DFT results

1. Co4CdIn3 (P4/mmm, #123): PBEsol bulk modulus 152 GPa
2. TaWSSe3 (P-3m1, #164): rVV10 bulk modulus 51 GPa